First-principles data

1. In7GaTe4Se4 (space group Pm), -2% uniaxial strain along [100]: PBE0@PBE calculated direct gap E_g,dir 1.426 eV
2. ScLaBr4Cl2 (space group Pm): SCAN calculated direct gap E_g,dir 2.809 eV